Calculated properties

At the HSE level, a (110) slab of La$_{15}$GdO$_{24}$ (lanthanum gadolinium oxide) in C2 (outermost layer LaO$_2$, subsurface O, from the bulk band edges) shows an ionization potential of 5.0 eV.
At the r2SCAN+rVV10 level, the (101) surface of Ga2SnTe in I-42d (ending in half a plane of Ga over Te, from the bulk band edges) shows an ionization potential of 4.6 eV.